Calculated properties

CoMoNb6 (I4/mmm, No. 139) was studied in DFT-r2SCAN, where its orbital-resolved DOS at EF for Nb 4d (eV⁻¹ per Nb atom) equals 0.62, its orbital-resolved DOS at EF for Mo 4d (eV⁻¹ per Mo atom) equals 0.50 and its orbital-resolved DOS at EF for Co 3d (eV⁻¹ per Co atom) equals 0.37.